acac dissociation from adsorbed Rh(acac)(CO)₂ into Rh(CO)₂* + acac* on Al-precovered Rh(211) (5.6 Al/nm²), 1.78 nm² cell, acac: acetylacetonate by harmonic transition-state theory on r²SCAN+rVV10//rev-vdW-DF2 (remark: the same calculation in rev-vdW-DF2 missed its lab check on clean surfaces' barriers; the barrier may be too high, as the path starts above the reactants' lowest state; the slab's lower magnetic state isn't used; may be too fast, as any rise to the separated fragments isn't counted; further bonds break past the saddle) → log10 γ at 300 °C, γ = reaction probability per gas-surface collision 0.0
4H-carborundum (space group #186), interstitial Cl, 4H phase, 1 × 10^20 cm^-3 of defects with charge +1, ignoring phonon scattering by free carriers by PBEsol (partly with r²SCAN force constants) + T-matrix and Boltzmann transport (remark: the same calculation in r2SCAN missed its lab check on dopants that give free carriers; the defect's scattering is probably a little low) → avg. phonon-defect relaxation rate 1/τ_def (f = 2 THz) 0.23 ns⁻¹, avg. phonon-defect relaxation rate 1/τ_def (f = 3 THz) 1.8 ns⁻¹, avg. phonon-defect relaxation rate 1/τ_def (f = 4 THz) 32 ns⁻¹, avg. phonon-defect relaxation rate 1/τ_def (f = 6 THz) 100 ns⁻¹, avg. phonon-defect relaxation rate 1/τ_def (f = 8 THz) 110 ns⁻¹, avg. phonon-defect relaxation rate 1/τ_def (f = 12 THz) 84 ns⁻¹
clean (0001) surface of β-Si₃N₄, Zr atom (bonded to 3 N and C, and to 3 N of the surface) of intact adsorbed ZrCp(NMe2)3, θ = 0.67 nm⁻² by HSE06 ΔSCF on r²SCAN+rVV10 geometries (remark: not checked against measurements; the surface is metastable, as it has a lower form; partly dissociated, with a bond stretched by over 18%; less sure, as electrons probably drifted into a level that the hole pulls down; less sure for a transition metal in a compound) → zirconium 3d5/2 core-level binding-energy shift relative to gas-phase CpZr(NMe2)3 Zr bonded to 3 N and 5 C 1.80 eV
encounter complex in the gas-phase protolytic reaction of Hf(CH₃O)₂Cl₂ with CH₃OH yielding Hf(CH₃O)₃Cl and HCl, calculated as a singlet by ωB97X-D3(BJ) → separation of the hydrogen and chlorine atoms between which the reaction forms a bond 2.62 Å, Mayer bond index of the H-Cl bond that the reaction creates 0.03